{"compound": "cubic cobalt scandium telluride (CoScTe)", "space_group": "F-43m, no. 216", "method": "DFT-PBE", "E_f [eV atom⁻¹]": -0.78}
{"compound": "rutile-type iron difluoride", "expt.": "ordered moment 4 μB (for Fe, 23 K); FeF2 (amorphous): saturation moment per atom 1.3 μB (film, approximate; saturated at high field, below 21 K, magnetization)", "method": "DFT (r2SCAN)", "highest magnetic moment on any atom [Bohr magnetons]": 3.39, "μ_0M_s [T]": 0.00, "energy of the lowest non-ferromagnetic order relative to the ferromagnetic state [meV per magnetic atom]": -34.1}
{"compound": "NiTi4S8", "space_group": "F-43m", "method": "DFT (r2SCAN)", "E_f [eV atom⁻¹]": -1.41}
{"compound": "rhombohedral strontium manganese oxide (SrMn₂O₄)", "space_group": "R-3m, no. 166", "method": "r2SCAN+U+rVV10", "remark": "the magnetic order is undecided", "net magnetization [Bohr magnetons per atom]": 0.00}